## α-Al2O3, chlorine–fluorine complex (Cl_O–F_O), q = -2
r2SCAN results
remark: such values missed their lab check, which had only other elements
Al 2p binding energy shift from the defect-free crystal in the initial-state approximation, for one atom 3.2 Å from the defect centre (lower value of 2 site types at this distance): -0.56 eV
initial-state chemical shift of the aluminum 2p binding energy, referenced to the perfect lattice, for the atom with the higher value of 2 distinct kinds lying 3.2 Å from the centre of the defect: -0.23 eV

## AlN, boron–sulfur complex (B_Al–S_N), q = -1
r2SCAN results
remark: such values missed their lab check, which had only other elements
Al 2p initial-state CLS (binding-energy scale, perfect-crystal reference) of one atom at a distance of 5.8 Å from the defect centre: -0.66 eV